Calculated properties

Q: What does HSE06 give for Ag₂SiSe₃(010) surface (P2₁/c, No. 14) (slab thickness = 10.3 Å)?
A: The γ_surf is 0.24 J/m^2.

Task: estimate the HSE06 result for TiTaWAl(110) surface (P4mm, No. 99) (slab thickness = 11.5 Å) (remark: doubtful: it includes the strain energy of another functional's geometry).
Answer: γ_surf 2.57 J/m^2

Task: estimate the PBEsol result for Pb₂SSe(001) surface (P4/nmm, No. 129) (slab thickness = 12.3 Å).
Answer: γ_surf 0.21 J/m^2

Task: estimate the r2SCAN result for the (10-10) surface of Ba2SrS3 (P-3m1) (15.2 Å film).
Answer: γ_surf 1.00 J/m^2

Task: estimate the PBEsol result for KBiO₂(100) surface (C2/c, No. 15) (slab thickness = 6.4 Å).
Answer: γ_surf 0.45 J/m^2

Q: What does r2SCAN give for the (100) surface of AgIn2AsSe2 (I-4m2) (4.3 Å film)?
A: The γ_surf is 0.38 J/m^2.

Q: What does r2SCAN+SOC give for the (001) surface of MgAgCu (P4/nmm) (10.0 Å film)?
A: The γ_surf is 1.06 J/m^2.

Task: estimate the r2SCAN+SOC result for YAgS₂(001) surface (P4̄2₁m, No. 113) (slab thickness = 4.1 Å).
Answer: γ_surf 0.43 J/m^2

Task: estimate the r2SCAN result for Ta₃MoN₄(110) surface (P2/m, No. 10) (slab thickness = 12.5 Å).
Answer: γ_surf 2.33 J/m^2

Task: estimate the optPBE-vdW result for the (11-20) surface of KZnSb (P-6m2) (11.2 Å film) (remark: doubtful: it includes the strain energy of another functional's geometry).
Answer: γ_surf 0.47 J/m^2

Q: What does PBEsol give for Ca₃PdAl₃Ge₂(101̄0) surface (P6̄2m, No. 189) (slab thickness = 6.0 Å)?
A: The γ_surf is 1.21 J/m^2.

Q: What does r2SCAN give for MgZn₂Al₂(100) surface (I4/mmm, No. 139) (slab thickness = 11.6 Å)?
A: The γ_surf is 1.11 J/m^2.